- rutile TiO2 (P4_2/mnm, tetragonal), Rh_{Ti} center, net charge -1 e: r²SCAN (remark: such values missed their lab check, which had only other elements) initial-state Ti 2p BE shift vs. the perfect crystal (avg. of 2 atoms, 2.9 Å from defect center) -0.12 eV, initial-state Ti 2p BE shift vs. the perfect crystal (avg. of 2 atoms, 3.6 Å from defect center) -0.07 eV